DFT results

[DFT-r2SCAN] ZrSiO4 (I41/amd): activation energy for electron hopping = 0.19 eV
[DFT-r2SCAN] pyrochlore lutetium titanate: activation energy for electron hopping = 0.10 eV
[DFT-r2SCAN] YBO3 (yttrium borate) (Cmcm, orthorhombic): activation energy for electron hopping = 0.32 eV